Simulation summary

formula; symmetry; system; theory; result; expt.
Hf3NbTc2Ge3; Amm2; -; DFT-PBEsol; "crystal density 11.56 g cm⁻³; density of states at the Fermi level 0.85 per eV per atom"; -
triclinic CaZnSe4C4N4; P-1; -; DFT-r2SCAN; "crystal density 2.90 g cm⁻³; ΔE vs. competing phases 360 meV/atom; cohesive energy (E_coh) 4.62 eV per atom"; -
trigonal AlIr2Ge2; P-3m1; -; DFT-PBEsol; "crystal density 11.72 g cm⁻³; density of states at the Fermi level 0.23 per eV per atom"; -
tetragonal BeWB; I41md; -; DFT-PBEsol; "crystal density 12.30 g cm⁻³; density of states at the Fermi level 0.33 per eV per atom"; -
tetragonal Ir2BaAs2; I4/mmm; -; r2SCAN+rVV10; "crystal density 10.53 g cm⁻³; ΔE vs. competing phases -32 meV/atom; cohesive energy (E_coh) 5.46 eV per atom; density of states at the Fermi level 0.53 per eV per atom"; -
Na2Ca(CO3)2; P1; -; DFT-PBEsol; crystal density 2.55 g cm⁻³; Na2Ca(CO3)2 (nyerereite, Cmc21): density = 2.417 g/cm³
trigonal Hf3P2; P-3m1; -; DFT-r2SCAN; "crystal density 10.35 g cm⁻³; ΔE vs. competing phases 253 meV/atom; cohesive energy (E_coh) 6.23 eV per atom; density of states at the Fermi level 0.69 per eV per atom"; Hf3P2 (Pnma): density = 11.1 g/cm³ (X-ray)
simmonsite AlLiNa2F6; -; -; r2SCAN+rVV10; "crystal density 3.16 g cm⁻³; ΔE vs. competing phases -5 meV/atom; cohesive energy (E_coh) 4.77 eV per atom"; -
orthorhombic Cs2TeSe4; Cmcm; -; r2SCAN+rVV10; "crystal density 4.82 g cm⁻³; ΔE vs. competing phases -14 meV/atom; cohesive energy (E_coh) 2.90 eV per atom"; -
hexagonal KHgCO3F; P-6; -; DFT-r2SCAN; "crystal density 4.94 g cm⁻³; ΔE vs. competing phases -35 meV/atom; cohesive energy (E_coh) 4.22 eV per atom"; -
Sn4O7; Pm; no spin; r2SCAN+rVV10; "crystal density 6.82 g cm⁻³; cohesive energy (E_coh) 4.81 eV per atom; density of states at the Fermi level 0.008 per eV per atom"; -
cubic TaBaO3; Pm-3m; -; r2SCAN+rVV10; "crystal density 8.95 g cm⁻³; ΔE vs. competing phases 30 meV/atom; cohesive energy (E_coh) 7.04 eV per atom; density of states at the Fermi level 0.23 per eV per atom"; -
rhombohedral WBiN3; R3c; -; DFT-r2SCAN; "crystal density 10.96 g cm⁻³; cohesive energy (E_coh) 4.89 eV per atom"; -
rhombohedral Rb2NO3Cl; R3m; -; DFT-PBEsol; crystal density 2.66 g cm⁻³; -
tetragonal NH4NaI2; P-42m; -; r2SCAN+rVV10; "crystal density 3.44 g cm⁻³; ΔE vs. competing phases 49 meV/atom; cohesive energy (E_coh) 2.97 eV per atom"; -
B2 BePd; -; -; DFT-r2SCAN; "crystal density 8.55 g cm⁻³; ΔE vs. competing phases -42 meV/atom; density of states at the Fermi level 0.46 per eV per atom"; density = 8.54 g/cm³ (X-ray density)